{"formula": "Co(acac)3 adsorbed on Al/Co-terminated CoAl(110)", "case": "acac: acetylacetonate", "xc": "rev-vdW-DF2", "remark": "this method missed its lab check", "E_ads (negative if bound) [eV]": -2.26, "formation energy relative to Co(s), CH4(g), H2O(g) and H2(g) [eV]": 13.71}
{"formula": "RhCl(CO)2 adsorbed on Rh(111) precovered with 6.0 H per nm²", "case": "1.01 nm² cell", "xc": "optB88-vdW//rev-vdW-DF2", "remark": "the same calculation in rev-vdW-DF2 missed its lab check on clean surfaces", "E_ads (negative if bound) [eV]": -3.34, "change in adsorption energy relative to the clean surface (positive = weaker binding) [eV]": 0.19}
{"formula": "HNMe2 adsorbed on Si(111), with one CH3 on each top Si atom", "case": "0.87 intact molecules per nm²", "xc": "HSE06-D3//r2SCAN+rVV10", "remark": "not checked against measurements", "adsorption energy E_ads (negative = exothermic) [eV]": -0.28}
{"formula": "adsorbed CH3 on Ir(111) with preadsorbed CH at 7.8 per nm²", "case": "in-plane cell area 1.03 nm²", "xc": "RPBE//rev-vdW-DF2", "remark": "the same calculation in rev-vdW-DF2 missed its lab check on clean surfaces", "E_ads (negative if bound) [eV]": -1.24, "change in adsorption energy relative to the clean surface (positive = weaker binding) [eV]": 0.45}
{"formula": "HfI4 on α-cristobalite SiO2(101) with 2.4 trimethylsiloxy and 2.4 OH groups per nm²", "case": "0.61 intact molecules per nm²", "xc": "r2SCAN+rVV10", "remark": "not checked against measurements; distant slab atoms move, so it may depend on the cell's size; one of several forms of this termination", "adsorption energy E_ads (negative = exothermic) [eV]": -0.55}
{"formula": "Ru(acac)3 adsorbed on Ru(0001) precovered with 0.6 acac per nm²", "case": "1.59 nm² cell, acac: acetylacetonate", "xc": "rev-vdW-DF2", "remark": "this method missed its lab check on clean surfaces", "E_ads (negative if bound) [eV]": -3.18, "change in adsorption energy relative to the clean surface (positive = weaker binding) [eV]": -0.02}
{"formula": "atomic Cl adsorbed on AlN(10-10), with one F on each top Al and one H on each top N", "case": "adsorbate loading of 1.08 per nm²", "xc": "ωB97M-V//r2SCAN+rVV10", "remark": "not checked against measurements", "adsorption energy E_ads (negative = exothermic) [eV]": -0.26, "E_ads (vs. ½ Cl2) [eV]": 0.99}
{"formula": "MeCHO adsorbed on Mo(110), with half a layer of O in threefold hollows (2×1)", "case": "0.89 intact molecules per nm²", "xc": "r2SCAN+rVV10", "remark": "not checked against measurements", "adsorption energy E_ads (negative = exothermic) [eV]": -1.57}
{"formula": "NH3 on unpassivated, bare Re(0001)", "case": "0.95 intact molecules per nm²", "xc": "r2SCAN+rVV10", "remark": "this method missed its lab check", "adsorption energy E_ads (negative = exothermic) [eV]": -1.23}
{"formula": "Al(NMe2)3 adsorbed on bare C54-TiSi2(001)", "case": "coverage 0.64 per nm², intact", "xc": "rev-vdW-DF2", "remark": "not checked against measurements; the thin slab distorts; counts from the monomer, though the vapour can be largely dimers; the surface is metastable, as it has a lower form", "adsorption energy E_ads (negative = exothermic) [eV]": -2.93}
{"formula": "adsorbed AlCl3 on clean ZrN(100)", "case": "0.73 intact molecules per nm²", "xc": "r2SCAN+rVV10", "remark": "this method missed its lab check; counts from the monomer, though the vapour can be largely dimers", "adsorption energy E_ads (negative = exothermic) [eV]": -3.65}
{"formula": "SiMe3(NMe2) adsorbed on bare In0.5Ga0.5As(110)", "case": "0.69 intact molecules per nm²", "xc": "r2SCAN+rVV10", "remark": "this method missed its lab check; the alloy is an ordered stand-in", "adsorption energy E_ads (negative = exothermic) [eV]": -1.15}
{"formula": "SF6 adsorbed on bare anatase TiO2(101)", "case": "coverage 0.86 per nm², intact", "xc": "RPBE-D3//r2SCAN+rVV10", "remark": "not checked against measurements", "adsorption energy E_ads (negative = exothermic) [eV]": -0.20}
{"formula": "Al(C2H5)2F adsorbed on Al-terminated γ-TiAl(110)", "xc": "rev-vdW-DF2", "remark": "this method missed its lab check", "E_ads (negative if bound) [eV]": -1.59, "formation energy relative to Al(s), CH4(g), HF(g) and H2(g) [eV]": -0.08}
{"formula": "HBr adsorbed on amorphous HfO2 with 6.7 F per nm²", "case": "coverage 0.84 per nm², intact", "xc": "ωB97M-V//r2SCAN+rVV10", "remark": "not checked against measurements; one small patch, and a learned potential made the glass; the surface is metastable, as it has a lower form; at best metastable, as a reacted form is lower in r2SCAN+rVV10; a bond of the surface opens", "adsorption energy E_ads (negative = exothermic) [eV]": -0.47}
{"formula": "CO adsorbed on Ge(100)-(2×1), with one OH and one H on each dimer, and every OH on the same side of the row", "case": "coverage 0.78 per nm², intact", "xc": "RPBE-D3//r2SCAN+rVV10", "remark": "not checked against measurements; at best metastable, as a reacted form is lower in r2SCAN+rVV10", "adsorption energy E_ads (negative = exothermic) [eV]": -0.20}
{"formula": "atomic F adsorbed on Mo/Si-terminated tetragonal MoSi2(110)", "xc": "rev-vdW-DF2", "remark": "this method missed its lab check", "E_ads (negative if bound) [eV]": -4.95, "formation energy (reference species: HF(g), H2(g)) [eV]": -1.06}
{"formula": "HfCl4 adsorbed on fluorinated α-Al2O3(1-102), with 8.2 terminal F and 8.2 bridging F per nm²", "case": "coverage 0.82 per nm², intact", "xc": "rev-vdW-DF2//r2SCAN+rVV10", "remark": "not checked against measurements; partly dissociated, with a bond stretched by over 18%; the surface is metastable, as it has a lower form; at best metastable, as a reacted form is lower in r2SCAN+rVV10; a bond of the surface opens", "adsorption energy E_ads (negative = exothermic) [eV]": -1.48}
{"formula": "HF precursor or reactant on an unpassivated monoclinic WO3(001) surface", "case": "0.92 intact molecules per nm²", "xc": "ωB97M-V//r2SCAN+rVV10", "remark": "not checked against measurements", "adsorption energy E_ads (negative = exothermic) [eV]": -0.73}
{"formula": "H2O2 on TiN(111) capped by 1 ML O in the N lattice sites of the next layer", "case": "1.08 intact molecules per nm²", "xc": "rev-vdW-DF2", "remark": "not checked against measurements; an idealized termination; at best metastable, as a reacted form is lower in r2SCAN+rVV10", "adsorption energy E_ads (negative = exothermic) [eV]": -0.28}
{"formula": "CO2 on unpassivated, bare Cu(111)", "case": "1.14 intact molecules per nm²", "xc": "rev-vdW-DF2", "remark": "the same calculation in r2SCAN+rVV10 missed its lab check", "adsorption energy E_ads (negative = exothermic) [eV]": -0.14}
{"formula": "adsorbed HfCl4 on clean GaSb(110)", "case": "0.63 intact molecules per nm²", "xc": "HSE06-D3//r2SCAN+rVV10", "remark": "the same calculation in r2SCAN+rVV10 missed its lab check", "adsorption energy E_ads (negative = exothermic) [eV]": -1.37}
{"formula": "ZrCl4 on θ = 0.5 ML O (threefold hollows, 2×1) on W(110)", "case": "0.88 intact molecules per nm²", "xc": "r2SCAN+rVV10", "remark": "not checked against measurements; at best metastable, as a reacted form is lower in r2SCAN+rVV10", "adsorption energy E_ads (negative = exothermic) [eV]": -2.29}
{"formula": "HCN adsorbed on the Si/Ti termination of Ti5Si3(0001)", "xc": "rev-vdW-DF2", "remark": "this method missed its lab check; the program warned about an electronic state", "E_ads (negative if bound) [eV]": -4.20, "formation energy w.r.t. CH4(g) + NH3(g) + H2(g) [eV]": -0.99}